Task: estimate the DFT (r2SCAN) result for a CaGeNaPt2(111) slab (Cc).
Answer: specific surface energy 0.9 J m-2

Task: estimate the DFT (r2SCAN) result for a BeCu2GeS4(110) slab (I-42m).
Answer: specific surface energy 0.7 J m-2